Calculated properties

Within PBE+D3(BJ), ordered Sn₀.₂₅Ge₀.₂₅Si₀.₅O₂ in C2 is found to have a m_h* (harmonic average over directions) of 3.528 m0.
Within DFT-PBEsol, the (111) surface of Cs2SnCl6 in Fm-3m (17.3 Å film) is found to have an electron affinity χ of 4.4 eV.
Within DFT-PBEsol, a (100) slab of Li₂Au₅ intermetallic in C2/m (14.0 Å thin film) is found to have an average nearest-neighbor distance ⟨d_NN⟩ of 2.722 Å, a z_max − z_min of the slab's atomic positions of 13.13 Å and a separation of the closest pair of atoms of 2.658 Å.
Within MACE-MPA-0 (machine-learned potential), iridium platinum silicide (IrPtSi₂) in P2₁/m is found to have an isotropic shear modulus μ (Hill approximation) of 91.20 GPa, a Young's modulus (Voigt–Reuss–Hill average) of 238.7 GPa, a ν_H of 0.309, a polycrystalline P-wave velocity of 5.162 km/s, a polycrystalline shear wave velocity of 2.714 km/s and a Debye temperature from elastic constants of 367.5 K.
Within PET-OMat-S (machine-learned potential), the (11-20) surface of TaNbCN in R3m (9.5 Å film) is found to have a γ_surf of 2.5 J m⁻².
A neutral Li-on-Ta antisite in ferroelectric LiTaO3 in R3c (40-atom cell, from the pure elements) was studied in r2SCAN+D3(BJ), where its energy of formation equals 13.5 eV.
the (110) rocksalt HfC surface (8.2 Å thin film) was studied in DFT-r2SCAN, where its near-Fermi-level density of states (DOS, window half-width ≈ 0.2 eV) equals 0.347 states/eV per atom.
Within PBE+D4, the (110) ordered RbBr₀.₅I₀.₅ surface in P4/mmm (14.2 Å thin film) (remark: doubtful: it includes the strain energy of another functional's geometry) is found to have a γ_surf of 0.1 J m⁻².
Within DFT-PBE, a (110) slab of molybdenum nickel silicide (MoNiSi) in F4̄3m (4.0 Å thin film) is found to have a γ_surf of 1.7 J m⁻².
Be in P6₃/mmc was studied in SCAN, where its near-Fermi-level density of states (DOS, window half-width ≈ 0.4 eV) equals 0.060 states/eV per atom.
The (10-10) surface of NbReSi in P-62m (17.9 Å film) was studied in DFT-r2SCAN (remark: doubtful: it includes the strain energy of another functional's geometry), where its γ_surf equals 2.7 J m⁻².
A 2D form of chromium bromide (CrBr₃) was studied in WC, where its electron affinity χ equals 4.8 eV.
Within DFT-PBEsol, C at the N position (C_N) (next to 1 Al and 3 Ga) in ordered Ga₀.₅Al₀.₅N in P3m1 (1 out of 18) (remark: doubtful: the moment doesn't fit the electron count, so bands are partly filled on this k-mesh) is found to have a total spin magnetic moment of the cell of 0.778 μB and a maximum local spin moment of 0.170 μB.
the (112̄0) ordered Ge₀.₂₅Si₀.₇₅ surface in R3m (H-terminated 5.8 Å slab) was studied in DFT-PBEsol, where its centre-to-centre vertical distance between the film's highest and lowest atoms other than hydrogen equals 3.893 Å and its minimum pair distance r_min (H atoms omitted) equals 2.343 Å.
A neutral Ti vacancy in tetragonal SrTiO3 in I4/mcm (30-atom cell) was studied in DFT-PBE, where its average outward displacement of the defect's nearest neighbors equals 0.074 Å and its displacement d_max of the most displaced host atom equals 0.177 Å.
Within DFT-PBE, a (001) slab of NiCu intermetallic in P4/nmm (21.1 Å thin film) is found to have a WF of 4.6 eV.